Simulation summary

Crystal  Space group  Case  Theory  Remark  Result
tetragonal Au2SrGe2  I4/mmm, tetragonal  -  WC  -  DOS near EF (about ±0.2 eV) 0.465 states/eV per atom
rhombohedral FrIBrCl  R3m, rhombohedral  -  r2SCAN+D3(BJ)-ATM  -  mean clamped-ion dielectric constant 3.397; orientationally averaged refractive index in the long-wavelength limit 1.843; birefringence n∥ − n⊥ relative to the optic axis 0.511
orthorhombic B3As2Sb  Imm2, orthorhombic  +3% uniaxial strain along [010]  PBEsol  -  unit cell dimension a 3.481 Å; b-axis length 10.77 Å; c 4.891 Å; density 5.508 g/cm³; nearest-neighbor distance averaged over all atoms 2.119 Å; minimum first-shell coordination distance d_min of B 2.099 Å
SnGeS4  I-4  +3% biaxial strain in the (100) plane  PBEsol  without LO-TO splitting  highest-frequency Γ mode without LO–TO splitting 380 1/cm
Mg4LaY  F-43m  -4.5% biaxial strain in the (110) plane  PBEsol  without LO-TO splitting  highest-frequency Γ mode without LO–TO splitting 356 1/cm
triclinic PdSe6Br2  P-1, triclinic  -  HSE06  -  calculated bandgap 1.62 eV
orthorhombic magnesium gallate (MgGa2O4)  Cmcm, orthorhombic  -  PBEsol  -  formation energy per atom -2.12 eV atom⁻¹
rhombohedral ZnCd2MgS4  R3m, rhombohedral  -  r2SCAN+D4  -  atomic volume 22.9 Å3/atom
hexagonal ordered Si0.5Ge0.5  P-6m2, hexagonal  at 3 GPa  r²SCAN  -  unit cell dimension a 3.862 Å; c 6.384 Å; density 4.055 g/cm³; nearest-neighbor distance averaged over all atoms 2.355 Å; minimum first-shell coordination distance d_min of Si 2.341 Å; longest Si bond length in the first coordination shell 2.370 Å
tetragonal sodium tetrafluoroaurate (NaAuF4)  I4/mcm, tetragonal  -  r2SCAN+D3(BJ)  -  frequency of the highest optical mode at Γ in the computed cell 584.0 1/cm
tetragonal Pt5PdCo2  I4/mmm, tetragonal  -1.2% uniaxial strain along [001]  EAM (force field)  -  atomic volume 13.9 Å3/atom
tetragonal Cu2InPSe4  I-42m, tetragonal  -  r²SCAN  -  calculated bandgap 0.29 eV
rhombohedral Ga2InBP4  R3m, rhombohedral  +1% biaxial strain in the (0001) plane  GFN1-xTB (tight binding)  -  atomic volume 20.9 Å3/atom
cubic InCu2Mg  Fm-3m, cubic  -  MS2  -  atomic volume 15.4 Å3/atom
orthorhombic Al5Ru3  Cmm2, orthorhombic  -  r²SCAN  -  DOS near EF (about ±0.2 eV) 0.276 states/eV per atom
rhombohedral B5PAsSb3  R3m, rhombohedral  -  MS-B86bl  -  calculated bandgap 0.67 eV
tetragonal ZnYSbO  P4/nmm, tetragonal  -  PBEsol  -  Hill shear modulus 28.53 GPa; VRH Young's modulus 75.96 GPa; C11 170.7 GPa; C12 33.99 GPa; C13 43.16 GPa
rhombohedral Al2MgTe4  R-3m, rhombohedral  -  rev-vdW-DF2  -  atomic volume 31.2 Å3/atom
orthorhombic ordered Zn0.75Hg0.25S  Cmmm, orthorhombic  -  PBEsol  -  density 6.372 g/cm³; nearest-neighbor distance averaged over all atoms 2.485 Å; unit cell dimension a 7.426 Å; b-axis length 10.18 Å; c 3.621 Å; average nearest-neighbor distance at the 6-coordinate Zn site 2.549 Å
trigonal Ti2Ta3CN4  P3m1, trigonal  -  SevenNet-l3i5 (machine-learned potential)  -  softest optical mode frequency at q = 0 (negative if unstable) 60.82 1/cm
tetragonal HgZnBe2S4  P-42m, tetragonal  -  r²SCAN  without LO-TO splitting  highest-frequency Γ mode without LO–TO splitting 536 1/cm
SrLaZn3In  P3m1  -  HSE06  -  atomic volume 26.3 Å3/atom
chalcopyrite CuBSe2  I-42d, tetragonal  -1.5% biaxial strain in the (100) plane  PBEsol  without LO-TO splitting  highest-frequency Γ mode without LO–TO splitting 596 1/cm
TiPtPd2  P4/mmm  -  HSE06  -  DOS near EF (about ±0.2 eV) 0.212 states/eV per atom; average Fermi velocity 3.841 10⁵ m/s; Hill shear modulus 106.7 GPa; VRH Young's modulus 275.6 GPa; C11 324.0 GPa; C12 184.4 GPa